DFT results

rock-salt ScSe (space group Fm-3m) (-4.5% biaxial strain in the (111) plane, other dimensions held) was studied in GGA-PBEsol, where its N(E) within ~0.2 eV of EF equals 0.508 states/eV per atom, its avg. Fermi velocity vF equals 7.299 10⁵ m/s, its energy relative to the unstrained structure equals 54.87 meV atom⁻¹ and its direction-averaged in-plane stress σip (positive for tension) equals -10.96 GPa.

Within r²SCAN, ditantalum silicide (space group I4/mcm, no. 140) (under uniaxial strain of +0.8% in the [100] direction) is found to have a N(E) within ~0.2 eV of EF of 0.499 states/eV per atom, an energy relative to the unstrained structure of 0.769 meV atom⁻¹ and a uniaxial stress (+ tensile, − compressive) of 2.008 GPa.

A 2D sheet of Hf3TiTe8 was studied in r²SCAN, where its N(E) within ~0.2 eV of EF equals 0.263 states/eV per atom.

Ti2CoAl3 (space group Cmmm) was studied in PBEsol+SOC, where its N(E) within ~0.2 eV of EF equals 0.890 states/eV per atom, its maximum local spin moment equals 0.784 μ_B and its largest single-atom μ_orb (magnitude) equals 0.058 μ_B.

Within r2SCAN+SOC, Hf2In2C (space group R-3m) is found to have a N(E) within ~0.2 eV of EF of 0.331 states/eV per atom.

Y2NiZn (space group P21/m, no. 11) (under uniaxial strain of +1.6% in the [001] direction) was studied in GGA-PBEsol, where its N(E) within ~0.2 eV of EF equals 0.866 states/eV per atom, its energy relative to the unstrained structure equals 0.383 meV atom⁻¹ and its uniaxial stress (+ tensile, − compressive) equals 0.396 GPa.

MgZr2Mo (space group P4/mmm) (+0.75% uniaxial strain along [001]) was studied in SOGGA11 (remark: doubtful: it relaxed to a cell whose proportions differ from the given one's by over 8%), where its N(E) within ~0.2 eV of EF equals 1.051 states/eV per atom, its avg. Fermi velocity vF equals 2.643 10⁵ m/s, its energy relative to the unstrained structure equals 0.056 meV atom⁻¹ and its uniaxial stress (+ tensile, − compressive) equals 0.131 GPa.

Within LDA, hafnium ditelluride (space group P63mc, no. 186) (biaxial ε∥ = -1.6%, (0001) plane) is found to have a N(E) within ~0.2 eV of EF of 0.297 states/eV per atom.